DFT results

Formula, Symmetry, Case, Functional, Remark, Result
Nb4AsP3, C2, -, PET-MAD-S 1.6 (machine-learned potential), without LO-TO splitting, highest zone-center phonon frequency 368 cm-1
InNa3F6, "Fm-3m, cubic", -, GW (G₀W₀@PBEsol), -, computed band gap 8.7 eV
Zn2Mg2S3Se, "P3m1, trigonal", -, PBEsol, -, volume 22 Å³/atom
NiPd2PtGe4, "Pm, monoclinic", "-1.5% [100] uniaxial strain, lateral dimensions fixed", PBE, -, mean distance to the nearest neighbour 2.460 Å; shortest distance from Pt to its first shell of neighbours 2.479 Å; longest distance from Pt to its first shell of neighbours 2.996 Å
MnCoPd2, Pmmm, "+1% uniaxial strain along [001], other dimensions held", WC, -, net magnetic moment 1.6 μB/atom
CsKAu2, P4/mmm, -, PBE, -, bulk modulus 13 GPa
TiNbSi4, I4/mmm, -, revTPSS, -, computed band gap 0.0 eV
CuInCl4, Cmmm, at 6 GPa, LDA+U, -, volume 19 Å³/atom